Calculated properties

At the r²SCAN, on the structure from r²SCAN+D4, of the electrons alone level, AgPS$_{3}$ [No. 12] shows a refractive index n (r2SCAN) of 2.488 and a r2SCAN birefringence of 0.324.
At the r²SCAN, on the structure from r²SCAN+rVV10, of the electrons alone, at long wavelengths level, HgIn2S4 [Fd-3m] shows a refractive index n (r2SCAN) of 2.762 and a r2SCAN birefringence of 0.000.
According to r²SCAN, on the structure from r²SCAN, of the electrons alone, the lithium yttrium copper selenide LiY$_{2}$CuSe$_{4}$ [No. 166] has a refractive index n (r2SCAN) of 2.698 and a r2SCAN birefringence of 0.175.
According to r²SCAN, on the structure from LAK, of the electrons alone, at long wavelengths, NaZnP [Pnma] has a refractive index n (r2SCAN) of 3.053 and a r2SCAN birefringence of 0.252.
According to r²SCAN, on the structure from r²SCAN+rVV10, of the electrons alone, at long wavelengths, LiAg2SbS3 [Cc] has a refractive index n (r2SCAN) of 2.676 and a r2SCAN birefringence of 0.213.
According to r²SCAN, on the structure from r²SCAN+rVV10, of the electrons alone, RbTlPbO2 [P21/c] has a refractive index n (r2SCAN) of 2.354 and a r2SCAN birefringence of 0.354.
At the r²SCAN, on the structure from r²SCAN, of the electrons alone level, BCa$_{2}$N$_{5}$ [No. 166] shows a refractive index n (r2SCAN) of 1.797 and a r2SCAN birefringence of 0.348.
At the r²SCAN, on the structure from HSE06, of the electrons alone level, KLuTa2O7 [I-4m2] shows a refractive index n (r2SCAN) of 2.112 and a r2SCAN birefringence of 0.079.
According to r²SCAN, on the structure from r²SCAN, of the electrons alone, at long wavelengths, AgB$_{5}$S$_{8}$ [No. 44] has a refractive index n (r2SCAN) of 2.598 and a r2SCAN birefringence of 0.080.
In experiments on Ag3SbS3 (R3c), the refractive index is 3.1 (pyrargyrite, at 589 nm) and the size of the birefringence is 0.203 (pyrargyrite, at 589 nm). According to r²SCAN, on the structure from r²SCAN+rVV10, of the electrons alone, at long wavelengths, pyrargyrite Ag3SbS3 [R3c] has a refractive index n (r2SCAN) of 2.922 and a r2SCAN birefringence of 0.164.